Calculated properties

When the (100) surface of Na5HCl4 [I4/mmm] (7.8 Å film) is calculated with WC, the ionization energy is 5.0 eV. When triclinic ordered Zn$_{0.5}$Cd$_{0.5}$N$_6$ [P1] is calculated with PBEsol+D3(BJ) (remark: doubtful: it includes the strain energy of another functional's geometry), the heat of formation is 0.3 eV atom⁻¹. We ran HSE on an Au-for-Cu substitution (AuCu) (site 2 of 2) in orthorhombic Ag$_5$Cu$_3$ [Pmm2] (substituted fraction x = 1/12) and found that its mean density of states in a window of roughly ±0.4 eV centred on E$_F$ is 0.228 states/eV per atom. When the tetragonal BaIr$_2$BAs (100) surface [I4mm] (thickness t = 7.9 Å) is calculated with r²SCAN, the mean density of states in a window of roughly ±0.2 eV centred on E$_F$ is 0.431 states/eV per atom. We ran r²SCAN on the cubic MoCo$_2$Al (110) surface [Fm$\bar{3}$m] (thickness t = 8.2 Å) and found that its mean density of states in a window of roughly ±0.2 eV centred on E$_F$ is 0.697 states/eV per atom, its electron spin polarization in an energy window around E$_F$ is 24.01 % and its maximum atom-resolved spin moment is 1.302 μ_B. We ran r2SCAN+D3(BJ) on an Ir-for-Cu substitution (IrCu) in orthorhombic CuC$_2$N$_3$ (copper(I) dicyanamide) [Cmcm] (substituted fraction x = 1/6) and found that its total magnetic moment per cell is 2 μ_B. When a sheet of WTe2 [P-6m2] (1 layer) is calculated with vdW-DF-cx, the calculated E$_g$^dir is 1.131 eV. We ran HSE on the trigonal K$_2$AlF$_6$ (10$\bar{1}$0) surface [P$\bar{3}$m1] (thickness t = 9.7 Å) and found that its WF is 8.5 eV. When a (0001) film of CoCu$_4$ (approximately 10 Å thick, {111} in cubic notation, with ruthenium replacing the outermost copper) is calculated with LDA (VWN), the mean density of states in a window of roughly ±0.2 eV centred on E$_F$ is 1.269 states/eV per atom, the electron spin polarization in an energy window around E$_F$ is -12.31 % and the maximum atom-resolved spin moment is 1.609 μ_B. When a Cu-for-Mn substitution (CuMn) in CsCl-type MnPd (substituted fraction x = 1/16) is calculated with MS-B86bl, the mean density of states in a window of roughly ±0.4 eV centred on E$_F$ is 0.483 states/eV per atom, the electron spin polarization in an energy window around E$_F$ is -1.93 %, the total magnetic moment per cell is 4.787 μ_B and the maximum atom-resolved spin moment is 4.132 μ_B. When Zn substituting for Al (site 6 of 6) in CoCu3Al6 [P3m1] (1 in 18) is calculated with HSE (remark: doubtful: it includes the strain energy of another functional's geometry), the substitution energy is 0.1 eV. When a N-for-O substitution (NO) (site 1 of 2) in orthorhombic LiBC$_2$O$_4$F$_2$ [Cmcm] (substituted fraction x = 1/16) is calculated with r2SCAN+D3(BJ), the total magnetic moment per cell is 1 μ_B and the maximum atom-resolved spin moment is 0.448 μ_B. When a neutral In vacancy in CaZnIn [Pnma] (24-atom cell, from the pure elements) is calculated with r²SCAN, the defect formation enthalpy ΔH$_f$ is 1.8 eV. We ran PET-OMAD-S (machine-learned potential) on a Hg-for-Ga substitution (HgGa) (5-fold site) in orthorhombic Ba$_2$Zn$_4$Ga$_3$Ge [C222] (substituted fraction x = 1/9) and found that its substitution energy is 0.0 eV. We ran MACE-MPA-0 (machine-learned potential) on tetragonal Zr$_2$Au$_2$In [P4$_2$/mnm] and found that its bulk elastic modulus is 119 GPa. We ran HSE on a neutral Ag antisite on the Cu site (AgCu) in orthorhombic AgCuIn$_4$ [Cccm] (36-atom host supercell, chemical potentials taken from the elemental phases) (remark: doubtful: it includes the strain energy of another functional's geometry) and found that its defect formation enthalpy ΔH$_f$ is 0.0 eV. When VIr2Te4Se2 [Cm] is calculated with r²SCAN, the net magnetic moment μ is 0.2 Bohr magnetons per atom. When Nb substituting for Ge in kesterite Cu2ZnGeS4 [I-4] (1 in 4) is calculated with PBEsol+SOC, the total magnetic moment per cell is 0.936 μ_B, the maximum atom-resolved spin moment is 0.632 μ_B and the largest magnitude of the atomic orbital moment μ$_L$ is 0.033 μ_B. When the orthorhombic YB (100) surface [Cmcm] (thickness t = 7.0 Å) is calculated with GGA-PBEsol, the WF is 3.8 eV. We ran rev-vdW-DF2 on a sheet of rhombohedral Ge$_2$O$_3$ [R$\bar{3}$] (2 ML) and found that its E$_{vac}$ − E$_{CBM}$ is 2.6 eV. When a (110) film of Au$_2$AgZn (~10 Å thick, outermost Ag replaced by Cd) is calculated with HSE (remark: doubtful), the mean density of states in a window of roughly ±0.2 eV centred on E$_F$ is 0.271 states/eV per atom. When the trigonal W$_2$RuIr$_4$Cu (11$\bar{2}$0) surface [P3m1] (thickness t = 4.1 Å) is calculated with BLYP, the WF is 4.0 eV. When a Pb-for-Cu substitution (PbCu) (site 1 of 2) in enargite (Cu$_3$AsS$_4$) (substituted fraction x = 1/12) is calculated with PET-OMat-S (machine-learned potential), the substitution energy is 0.6 eV. In experiments on Na2MoO4 (Fd-3m), the optical gap is 4.57 eV (absorption edge from [F(R)hv]^2 plot, UV-Vis diffuse reflectance). We ran TPSS on Na2MoO4 [Fddd] and found that its calculated largest gap near E$_F$ is 4.447 eV and its calculated HOMO-LUMO gap is 4.447 eV. We ran r2SCAN+D3(BJ) on Au4FBr3 [Cmm2] and found that its a is 5.839 Å, its unit-cell parameter b is 6.021 Å and its cell parameter along the c axis is 11.15 Å. When Fe5Ir [P4/mmm] is calculated with GGA-PBEsol, the heat of formation is 0.0 eV atom⁻¹. When the tetragonal Mn$_2$Fe$_2$PdNi$_3$ (110) surface [P4/mmm] (thickness t = 7.5 Å) is calculated with GGA-PBEsol, the WF is 4.6 eV. When a neutral Pb-on-Br antisite in Pb2GeBr6 [P-31m] (27-atom cell, from the pure elements) is calculated with HSE (remark: doubtful: it includes the strain energy of another functional's geometry), the defect formation enthalpy ΔH$_f$ is 3.6 eV. We ran HSE on the monoclinic ordered Sn$_{0.5}$Ge$_{0.5}$Te (010) surface [Cm] (thickness t = 4.3 Å) and found that its calculated band gap E$_g$ is 0.9 eV. We ran r²SCAN on trigonal NbVInC [P$\bar{3}$m1] and found that its heat of formation is -0.5 eV atom⁻¹. When a neutral Te monovacancy (VTe) (site 7 of 9) in a sheet of Hf$_4$ZrSTe$_9$ (30-atom host supercell, chemical potentials taken from the elemental phases) is calculated with rev-vdW-DF2 (remark: doubtful: it includes the strain energy of another functional's geometry), the defect formation enthalpy ΔH$_f$ is 2.8 eV. When monoclinic In$_3$AlGaP$_5$ [Pm] is calculated with PBE0-1/3, the calculated band gap E$_g$ is 3.0 eV.